Task: estimate the rVV10 result for rock-salt lead monoselenide (initial structure: rock salt).
Answer: energy relative to the Cmcm structure -52.39 meV/atom

Task: estimate the AM05 result for magnesium dititanate (Cmc21).
Answer: energy relative to the Cmcm structure 25.53 meV/atom

Task: estimate the SCAN result for alpha-molybdic anhydride (Pnma) (remark: doubtful: it includes the strain energy of another functional's geometry).
Answer: energy relative to the Cmcm structure -21.10 meV/atom

Q: What does rev-vdW-DF2 give for thallium monoiodide (P63/mmc)?
A: The energy relative to the Cmcm structure is 104.5 meV/atom.

Q: What does TPSS give for ferroelectric LiTaO3 (R3c) (remark: doubtful: it includes the strain energy of another functional's geometry)?
A: The energy relative to the Cmcm structure is -177.2 meV/atom.